DFT results

Calculations on C$_{12}$H$_{14}$N$_2$NiO$_4$ (space group C2/c, No. 15) with r2SCAN+rVV10 yield a shear modulus of 9.7 GPa, a Young's modulus of 26.8 GPa, a Poisson ratio of 0.38, a density of 1.67 g/cm³, a hydrostatic bulk modulus of 34.8 GPa and a universal anisotropy index of 3.6.